| formula | space group | functional | formation energy [eV per atom] |
|---|---|---|---|
| Co3Ta2Ge | P6_3/mmc | r²SCAN | -0.23 |
| Cu3WAs4 | Cm | r²SCAN+rVV10 | 0.01 |
| Be3As4Se | P-4m2 | r²SCAN | -0.38 |
| Hf3CrN5 | Cm | r²SCAN | -1.60 |
| VZnO3 | C2/c | r²SCAN+U | -2.15 |
| CuHf2Si3 | Cmcm | r²SCAN | -0.60 |
| Ta5Ge | P-4m2 | r²SCAN | -0.15 |
| NbFe2Sb | P4/mmm | r²SCAN+rVV10 | 0.12 |
| Ga3Sr2Si4 | C2/m | r²SCAN | -0.33 |
| Hf2Ni9Sn | P4/mmm | PBEsol | -0.43 |
| ScAsF8 | P-1 | r²SCAN | -3.05 |
| Si2Se3 | Cm | r²SCAN+rVV10 | -0.42 |